DFT results

compound & symmetry & system & functional & remark & result \\
\hline
SnCO$_4$ & I$\bar{4}$, no. 82 & (001) biaxial strain, ε$_∥$ = +2.4%, ε$_⊥$ = 0 & GGA-PBE & - & calculated E$_g$ 2.57 eV \\
Sc$_2$Ge$_2$Te$_5$ & P$\bar{3}$m1, no. 164 & - & r2SCAN+rVV10 & without LO-TO splitting & maximum zone-center phonon frequency (no LO-TO splitting) 246 1/cm \\
CdMgGe$_2$P$_4$ & I$\bar{4}$, no. 82 & (001) biaxial strain, ε = +1.2% & PET-OMat-S (machine-learned potential) & - & volume 23.0 Å3/atom \\
PbSi$_2$CGe$_2$ & P3m1, no. 156 & - & GGA-PBE & - & bulk modulus B$_0$ 56 GPa \\
Y5InN6 & C2/m & - & SCAN & - & hole effective mass m$_h$* harmonically averaged over directions 0.498 m_e \\
Nb$_2$MoHf$_2$N$_5$ & I4mm, no. 107 & in the Hf$_2$ZrNb$_2$N$_5$ lattice & GGA-PBE & - & D(E) averaged from about 0.2 eV below to about 0.2 eV above E$_F$ 0.429 states/eV per atom \\
Ge$_4$SSe$_3$ & Pm, no. 6 & - & HSE06@PBE & - & calculated direct gap E$_g$,dir 1.587 eV \\
sulvanite NbCu$_3$S$_4$ & P$\bar{4}$3m, no. 215 & +2% strain along [001], no Poisson relaxation & DFT-LDA & - & hole effective mass m$_h$* harmonically averaged over directions 0.745 m_e; E(ε) − E(0) 2.600 meV/atom; σ$_{uniaxial}$ (tensile > 0) 2.112 GPa \\